r2SCAN+rVV10 gives H2 adsorbed on a full inhibitor layer of 1-hexyne (bound by BuCCH → C6H9* + ½ H2; 6.3 per nm²) on bare Ru(0001) (1.57 nm² cell) a change in the cell's dipole moment on adsorption (positive if its positive end points outward) of 0.00 e Å, a change in work function on adsorption of 0.00 eV, a zero-point correction to the adsorption energy of 0.03 eV and a harmonic entropy of adsorption (250 °C, 1 bar) of -50 J/(mol K).
r2SCAN+rVV10 predicts that H2 adsorbed on Cu2O(100) with 5.6 bridging OH per nm² (a model of copper's native oxide), carrying the product of Ru(chd)(CO)3 → Ru(chd)(CO)2* + CO (lateral cell area: 1.43 nm²) has a change in the cell's dipole moment on adsorption (positive if its positive end points outward) of 0.03 e Å and a zero-point correction to the adsorption energy of 0.05 eV.